Computed values

Q: What does r2SCAN give for EuHg (Pm-3m, cubic)?
A: The C<sub>11</sub> is 63.1 GPa, the C<sub>12</sub> is 30.7 GPa and the C<sub>44</sub> is 27.9 GPa.

Q: What does r2SCAN+rVV10 give for Ba<sub>3</sub>CaSr<sub>2</sub>Te<sub>6</sub> (C2/m, monoclinic)?
A: The C<sub>44</sub> is 35.3 GPa, the C<sub>55</sub> is 17.6 GPa, the C<sub>66</sub> is 15.3 GPa, the C<sub>15</sub> is 8.9 GPa, the C<sub>25</sub> is -5.0 GPa and the C<sub>35</sub> is -4.6 GPa.

Q: What does r2SCAN give for ordered ScIn<sub>0.2</sub>Ga<sub>0.8</sub> (P4/mmm, tetragonal)?
A: The C<sub>11</sub> is 99.4 GPa, the C<sub>12</sub> is 70.8 GPa, the C<sub>13</sub> is 72.3 GPa, the C<sub>33</sub> is 90.4 GPa, the C<sub>44</sub> is 67.8 GPa and the C<sub>66</sub> is 68.4 GPa.

Q: What does r2SCAN give for F<sub>10</sub>SrTi<sub>2</sub> (C2/c, monoclinic)?
A: The C<sub>44</sub> is 18.5 GPa, the C<sub>55</sub> is 58.7 GPa, the C<sub>66</sub> is 25.9 GPa, the C<sub>15</sub> is -4.8 GPa, the C<sub>25</sub> is -10.8 GPa and the C<sub>35</sub> is -5.9 GPa.

Q: What does r2SCAN give for Cl1 O3 Se1 Tm1 (Pnma, orthorhombic)?
A: The C<sub>44</sub> is 23.9 GPa, the C<sub>55</sub> is 42.7 GPa and the C<sub>66</sub> is 7.4 GPa.

Task: estimate the r2SCAN+rVV10 result for C<sub>11</sub>H<sub>19</sub>NO<sub>4</sub> (P1, triclinic).
Answer: C<sub>24</sub> 2.1 GPa, C<sub>25</sub> 0.3 GPa, C<sub>26</sub> 8.8 GPa, C<sub>34</sub> -0.9 GPa, C<sub>35</sub> -1.6 GPa and C<sub>36</sub> 2.3 GPa

Q: What does r2SCAN give for RhScY (P-62m, hexagonal)?
A: The C<sub>11</sub> is 116 GPa, the C<sub>12</sub> is 76.0 GPa, the C<sub>13</sub> is 76.4 GPa, the C<sub>33</sub> is 96.5 GPa and the C<sub>44</sub> is 10.7 GPa.

Q: What does r2SCAN+rVV10 give for Ru(SO4)2 (C2/m)?
A: The C<sub>11</sub> is 23.3 GPa, the C<sub>12</sub> is 15.3 GPa, the C<sub>13</sub> is 11.2 GPa, the C<sub>22</sub> is 20.0 GPa, the C<sub>23</sub> is 16.7 GPa and the C<sub>33</sub> is 164 GPa.

Q: What does r2SCAN give for AlAuHfNi (P-3m1, trigonal)?
A: The C<sub>11</sub> is 273 GPa, the C<sub>12</sub> is 115 GPa, the C<sub>13</sub> is 102 GPa, the C<sub>33</sub> is 258 GPa, the C<sub>44</sub> is 72.0 GPa and the C<sub>14</sub> is -21.4 GPa.

Task: estimate the r2SCAN result for HoNiGe (Pnma).
Answer: C<sub>44</sub> 81.2 GPa, C<sub>55</sub> 69.2 GPa and C<sub>66</sub> 61.6 GPa

Q: What does r2SCAN+U give for H<sub>2</sub>Na<sub>2</sub>Ni<sub>3</sub>O<sub>10</sub>P<sub>2</sub> (C2/m, monoclinic)?
A: The C<sub>44</sub> is 50.9 GPa, the C<sub>55</sub> is 32.7 GPa, the C<sub>66</sub> is 32.4 GPa, the C<sub>15</sub> is 8.6 GPa, the C<sub>25</sub> is -6.7 GPa and the C<sub>35</sub> is -16.2 GPa.

Q: What does r2SCAN give for C<sub>5</sub>Ti<sub>5</sub>V (C2/m, monoclinic)?
A: The C<sub>44</sub> is 145 GPa, the C<sub>55</sub> is 171 GPa, the C<sub>66</sub> is 145 GPa, the C<sub>15</sub> is -5.0 GPa, the C<sub>25</sub> is -0.5 GPa and the C<sub>35</sub> is 3.5 GPa.

Q: What does r2SCAN+rVV10 give for Cl<sub>6</sub>H<sub>5</sub>O<sub>2</sub>Sb (C2/c, monoclinic)?
A: The C<sub>44</sub> is 5.4 GPa, the C<sub>55</sub> is 5.7 GPa, the C<sub>66</sub> is 8.8 GPa, the C<sub>15</sub> is 1.4 GPa, the C<sub>25</sub> is -2.8 GPa and the C<sub>35</sub> is 1.9 GPa.

Task: estimate the r2SCAN+rVV10 result for ordered MgSe<sub>0.75</sub>S<sub>0.25</sub> (R3m, rhombohedral).
Answer: C<sub>11</sub> 83.1 GPa, C<sub>12</sub> 40.6 GPa, C<sub>13</sub> 35.0 GPa, C<sub>33</sub> 89.6 GPa, C<sub>44</sub> 15.3 GPa and C<sub>14</sub> 8.0 GPa

Q: What does r2SCAN give for Y5Zr4 (I4/mmm)?
A: The C<sub>11</sub> is 89.3 GPa, the C<sub>12</sub> is 23.2 GPa, the C<sub>13</sub> is 44.7 GPa, the C<sub>33</sub> is 70.9 GPa, the C<sub>44</sub> is 40.6 GPa and the C<sub>66</sub> is 8.2 GPa.

Q: What does r2SCAN give for Au<sub>4</sub>Mg<sub>4</sub>Sc<sub>3</sub> (Immm, orthorhombic)?
A: The C<sub>11</sub> is 109 GPa, the C<sub>12</sub> is 62.7 GPa, the C<sub>13</sub> is 67.6 GPa, the C<sub>22</sub> is 121 GPa, the C<sub>23</sub> is 64.4 GPa and the C<sub>33</sub> is 118 GPa.

Task: estimate the r2SCAN+rVV10 result for MnNi<sub>2</sub>Te<sub>3</sub> (P2<sub>1</sub>/m, monoclinic).
Answer: C<sub>44</sub> 16.6 GPa, C<sub>55</sub> 16.4 GPa, C<sub>66</sub> 14.3 GPa, C<sub>15</sub> 3.1 GPa, C<sub>25</sub> 2.3 GPa and C<sub>35</sub> 13.5 GPa

Task: estimate the r2SCAN result for Au<sub>5</sub>BiIn (P4/mmm, tetragonal).
Answer: C<sub>11</sub> 111 GPa, C<sub>12</sub> 92.9 GPa, C<sub>13</sub> 96.8 GPa, C<sub>33</sub> 130 GPa, C<sub>44</sub> 18.7 GPa and C<sub>66</sub> 20.0 GPa

Q: What does r2SCAN give for AlF<sub>7</sub>Na<sub>2</sub>Zn weberite?
A: The C<sub>11</sub> is 120 GPa, the C<sub>12</sub> is 50.3 GPa, the C<sub>13</sub> is 34.6 GPa, the C<sub>22</sub> is 124 GPa, the C<sub>23</sub> is 52.0 GPa and the C<sub>33</sub> is 120 GPa.

Task: estimate the r2SCAN result for CrB-type CaSi.
Answer: C<sub>11</sub> 104 GPa, C<sub>12</sub> 30.5 GPa, C<sub>13</sub> 30.4 GPa, C<sub>22</sub> 102 GPa, C<sub>23</sub> 29.0 GPa and C<sub>33</sub> 127 GPa

Task: estimate the r2SCAN+rVV10 result for Ag<sub>2</sub>SnTe<sub>3</sub> (Cc, monoclinic).
Answer: C<sub>11</sub> 56.6 GPa, C<sub>12</sub> 29.5 GPa, C<sub>13</sub> 27.0 GPa, C<sub>22</sub> 65.1 GPa, C<sub>23</sub> 30.3 GPa and C<sub>33</sub> 63.3 GPa

Task: estimate the r2SCAN+U result for MnO<sub>12</sub>V<sub>5</sub> (C2, monoclinic).
Answer: C<sub>46</sub> -5.0 GPa

Task: estimate the r2SCAN+rVV10 result for Ca<sub>3</sub>LaNi<sub>2</sub> (C2/m, monoclinic).
Answer: C<sub>11</sub> 44.6 GPa, C<sub>12</sub> 18.8 GPa, C<sub>13</sub> 14.4 GPa, C<sub>22</sub> 52.6 GPa, C<sub>23</sub> 20.7 GPa and C<sub>33</sub> 50.0 GPa

Q: What does r2SCAN give for BaIr<sub>2</sub>Si<sub>2</sub> (P2<sub>1</sub>/c, monoclinic)?
A: The C<sub>44</sub> is 58.8 GPa, the C<sub>55</sub> is 62.1 GPa, the C<sub>66</sub> is 66.4 GPa, the C<sub>15</sub> is 8.9 GPa, the C<sub>25</sub> is -7.7 GPa and the C<sub>35</sub> is 7.7 GPa.